Calculated properties

Calculations on monoclinic HfNbIr₂O₈ (C2/m) (-1% uniaxial strain along [001]) with PBEsol yield an average DOS within approximately ±0.4 eV of the Fermi level of 0.308 states/eV per atom, a strain energy of 0.151 meV per atom and an applied uniaxial stress (σ > 0 for tension) of -0.621 GPa.
With PBE, we obtain for trigonal Hf₃TaSe₇Te (P3m1) (+3% uniaxial strain along [0001]) an average DOS within approximately ±0.4 eV of the Fermi level of 0.276 states/eV per atom.
Calculations on CaHfPd10 (P6/mmm) with vdW-DF2 yield an average DOS within approximately ±0.4 eV of the Fermi level of 0.719 states/eV per atom.
With vdW-DF, we obtain for trigonal La₂YTi₃O₉ (P-3m1) (at 4 GPa) an average DOS within approximately ±0.4 eV of the Fermi level of 0.425 states/eV per atom.
With PBEsol, we obtain for cubic NaCd₁₃ (Fm-3c) (remark: doubtful) an average DOS within approximately ±0.4 eV of the Fermi level of 0.227 states/eV per atom.
With LDA, we obtain for NbBi2O6 (Pbca) an average DOS within approximately ±0.4 eV of the Fermi level of 0.447 states/eV per atom.
Calculations on trigonal NbSi₂C₃ (P3m1) (on the lattice of TiSi2C3) with r²SCAN (remark: doubtful: the average over energy may be far from the value at the Fermi level itself, and can even change the other way) yield an average DOS within approximately ±0.4 eV of the Fermi level of 0.256 states/eV per atom.
With r2SCAN+rVV10, we obtain for orthorhombic Pt₇FeNi₈ (Fmmm) (on the lattice of Mn7FeNi8) an average DOS within approximately ±0.4 eV of the Fermi level of 0.945 states/eV per atom, a spin polarization near the Fermi level of -57.71 % and a maximum site-projected spin moment of 3.169 Bohr magnetons.
Calculations on VSSe (P3m1) (-2% biaxial strain in the (0001) plane) with PBE+D3(BJ) yield an average DOS within approximately ±0.4 eV of the Fermi level of 0.557 states/eV per atom, a spin polarization near the Fermi level of -11.42 %, a maximum site-projected spin moment of 0.708 Bohr magnetons, a strain energy of 9.034 meV per atom and an average in-plane stress (tensile positive) of -4.088 GPa.
Calculations on hexagonal NbSeS (P-6m2) with LDA (remark: doubtful) yield an average DOS within approximately ±0.4 eV of the Fermi level of 0.697 states/eV per atom.
Calculations on trigonal Hf₂Pt₃Se₁₀ (P-3m1) (on the lattice of Ti2Pt3Se10) with PBE yield an average DOS within approximately ±0.4 eV of the Fermi level of 0.184 states/eV per atom.
With r2SCAN+rVV10, we obtain for Pd (remark: doubtful: the average over energy may be far from the value at the Fermi level itself, and can even change the other way) an average DOS within approximately ±0.4 eV of the Fermi level of 1.614 states/eV per atom.
With PBE, we obtain for rhombohedral Bi an average DOS within approximately ±0.4 eV of the Fermi level of 0.190 states/eV per atom and an E − E(Pm-3m) of -52.32 meV per atom.
Calculations on orthorhombic MnFe₂Pt₄Ni₅ (Pmmm) (+1% uniaxial strain along [100]) with PBEsol yield an average DOS within approximately ±0.4 eV of the Fermi level of 0.879 states/eV per atom, a spin polarization near the Fermi level of -31.72 %, a maximum site-projected spin moment of 3.409 Bohr magnetons, a strain energy of 0.738 meV per atom and an applied uniaxial stress (σ > 0 for tension) of 1.887 GPa.
With r²SCAN, we obtain for InCuO (C2/c) (at 8 GPa) an average DOS within approximately ±0.4 eV of the Fermi level of 0.171 states/eV per atom.
With WC, we obtain for tetragonal Cu₆PbO₅ (I4mm) (remark: doubtful) an average DOS within approximately ±0.4 eV of the Fermi level of 0.598 states/eV per atom.